Computed values

Within evGW0@r2SCAN, hexagonal CsPbSiO3F (P-6m2, #187) (on the lattice of CsPbCO3F) is found to have a calculated band gap of 5.3 eV.